α-cristobalite SiO2(101) with 4.9 single silanols per nm², band of the antisymmetric C-H stretch of CH3 bonded to C (mixed with the C-H stretch of CH2 bonded to C and N; 13 modes per cell) at the reacting site after the step O-H* + Hf(NEt2)4 → O-Hf(NEt2)3* + HNEt2, 1.6 nm² cell | r2SCAN+rVV10 (remark: not checked against measurements; the product may have lower forms) | infrared intensity (per cell, field normal to the surface) 81 km/mol
hydrogen-terminated silicon (100)-(2×1) with one hydrogen atom at each end of every dimer, band of the Hf-O stretch of O bonded to C and Hf (one mode per cell) at the reacting site after the step Si-H* + Hf(MeCp)2Me(OMe) → Si-Hf(MeCp)2(OMe)* + CH4, 1.2 nm² surface cell | r2SCAN+rVV10 (remark: not checked against measurements; the product may have lower forms) | infrared intensity (per cell, field normal to the surface) 0.0 km/mol